Rb2Sc2NpSe6 (C2/m)
functional: r2SCAN+rVV10
ΔE_hull: 0.0 meV atom⁻¹
E_coh per atom: 4.65 eV per atom
mass density: 4.84 g/cm^3
heat of formation with spin-orbit effects included: -1.809 eV per atom

Ba3LaInO6 (R-3c)
functional: r2SCAN meta-GGA
number of electrons in occupied 5s states per In atom: 0.6
occupied In 5s band center relative to the valence band maximum: -4.27 eV
number of electrons in occupied 5p states per In atom: 0.7
occupied In 5p band center relative to the valence band maximum: -2.26 eV
number of electrons in occupied 2p states per O atom: 5.1
occupied O 2p band center relative to the valence band maximum: -1.13 eV

C4H6N4O3S2 (P-1)
functional: r2SCAN+rVV10
effective mass of electrons at an angle of 14° to [1−10]: 2.2 m0
effective mass of electrons at an angle of 16° to [110]: 2.8 m0
electron effective mass at 5° from the normal to the ab plane: 13 m0

Nb4MoRu (P4/mmm)
functional: r2SCAN meta-GGA
theoretical bandgap energy: 0.0 eV

CaCuAuGe2 (I-4m2)
functional: r2SCAN meta-GGA
bulk modulus B_0: 86 GPa

Pd5Te (C2/m)
functional: r2SCAN meta-GGA
mean net atomic charge of Pd from Bader analysis: -0.10 e
mean net atomic charge of Te from Bader analysis: 0.48 e

Mg8PdPt2 (Immm)
functional: r2SCAN meta-GGA
unscreened Drude plasma energy: 5.46 eV
minimum unscreened plasma energy over polarizations: 4.02 eV
lowest-energy plasmon: 12.76 eV
LSPR quality factor −ε′/ε″ (λ = 633 nm): 1.5
fraction of incident sunlight absorbed by an opaque specimen: 26 %
T_lum (film thickness 10 nm): 43 %

ScCrRh14 (P4/mmm)
functional: r2SCAN meta-GGA
formation enthalpy: -0.2 eV per atom

ScIrPtGa (Pmmm)
functional: r2SCAN meta-GGA
unscreened Drude plasma energy: 5.67 eV
minimum unscreened plasma energy over polarizations: 4.25 eV
lowest-energy plasmon: 14.55 eV
fraction of incident sunlight absorbed by an opaque specimen: 43 %
T_lum (film thickness 10 nm): 27 %
spectral extent of optical hyperbolicity: 0.00 eV

Y3BC3 (P4/mmm)
functional: r2SCAN meta-GGA
remark: elastically unstable
mass density: 4.87 g/cm^3

rubidium hexafluoroiridate(V) (R-3m)
functional: r2SCAN shifted to the HSE06 gap
ordinary refractive index at 589 nm: 1.66
refractive index at 589 nm for light polarized along c: 1.64

La3Al4Ge6 (P-3m1)
functional: r2SCAN meta-GGA
distance between nearest germanium atoms: 2.51 angstrom
minimum aluminum–germanium bond distance d_min: 2.55 angstrom
minimum lanthanum–germanium bond distance d_min: 3.14 angstrom